At the r2SCAN level, the (101̄0) hexagonal BaIrO₃ surface in P6₃mc, no. 186 (19.8 Å film) shows a surface energy per unit area of 0.55 J/m2.
According to r2SCAN, tetragonal IrRh₅Pt₄ in P4/mmm, no. 123 has a lattice parameter along the a axis of 2.734 Å and a c-axis lattice parameter of 19.31 Å.